Calculated properties

bare α-Al2O3(1-102), ordered monolayer of the carboxylic acid C7H6O2 (R-COOH → RCOO* + H*, R = phenyl, H* on a surface anion) by BEEF-vdW on rev-vdW-DF2 geometries (remark: this kind of calculation missed its lab check) => packing density with the lowest energy per molecule (out of 2.74 and 4.11) 4.11 molecules/nm²
bare Ag(111) surface, ordered monolayer of the carboxylic acid C7HF5O2 (R-COOH → RCOO* + ½ H2, R = pentafluorophenyl) by rev-vdW-DF2 (remark: this kind of calculation missed its lab check) => packing density with the lowest energy per molecule (out of 2.78, 3.47 and 3.97) 3.97 molecules/nm²
bare Pt(111) surface, ordered monolayer of the amine C10H6F17N (R-NH2 → RNH2*, R = 1H,1H,2H,2H-perfluorodecyl) by rev-vdW-DF2 (remark: this kind of calculation missed its lab check) => packing density with the lowest energy per molecule (out of 2.5, 3 and 3.75) 2.50 molecules/nm²
hydroxylated rutile SnO2(110), with 4.7 terminal OH and 4.7 bridging OH per nm², ordered monolayer of the silanetriol C18H40O3Si (O-H* + R-Si(OH)3 → O-Si(OH)2R* + H2O, R = octadecyl) by rev-vdW-DF2 (remark: this kind of calculation missed its lab check; sensitive to the slab's thickness; the silanes aren't cross-linked) => packing density with the lowest energy per molecule (out of 3.11 and 4.66) 3.11 molecules/nm²
bare Au(111) surface, ordered monolayer of the amine C12H27N (R-NH2 → RNH2*, R = dodecyl) by r2SCAN+rVV10 on rev-vdW-DF2 geometries (remark: this kind of calculation missed its lab check; without the herringbone reconstruction; at one density or more, not every molecule is bonded to the surface) => packing density with the lowest energy per molecule (out of 3.92, 4.58 and 5.49) 5.49 molecules/nm²
bare AlN(10-10), ordered monolayer of the amine C6H7N (R-NH2 → RNH2*, R = phenyl) by rev-vdW-DF2 (remark: this kind of calculation missed its lab check; at one density or more, protons moved, so the layer isn't quite the equation's product) => packing density with the lowest energy per molecule (out of 2.59, 3.24 and 4.32) 3.24 molecules/nm²
bare Ir(111) surface, ordered monolayer of the carboxylic acid C9H18O2 (R-COOH → RCOO* + ½ H2, R = octyl) by optB88-vdW on rev-vdW-DF2 geometries (remark: this kind of calculation missed its lab check) => packing density with the lowest energy per molecule (out of 3.93, 4.49 and 5.24) 3.93 molecules/nm²
bare Rh(111) surface, ordered monolayer of the phosphonic acid C4H11O3P (R-PO(OH)2 → RPO3H* + ½ H2, R = butyl) by rev-vdW-DF2 (remark: this kind of calculation missed its lab check) => packing density with the lowest energy per molecule (out of 3.22, 4.02 and 4.6) 3.22 molecules/nm²